Simulation summary

r2SCAN+D3(BJ) predicts that ordered Cd<sub>0.5</sub>Zn<sub>0.5</sub>Se (P-4m2, tetragonal) (remark: doubtful: it includes the strain energy of another functional's geometry) has an E − E(Pmc21) of 2.94 meV atom⁻¹.
MACE-MPA-0 (machine-learned potential) gives MgZnO2 (P3m1) an E − E(Pmc21) of 4.60 meV atom⁻¹.